DFT-PBEsol gives orthorhombic BaSrHfZrO<sub>6</sub> (space group Pmmm) (+0.5% uniaxial strain along [001]) a computed bandgap energy of 3.37 eV.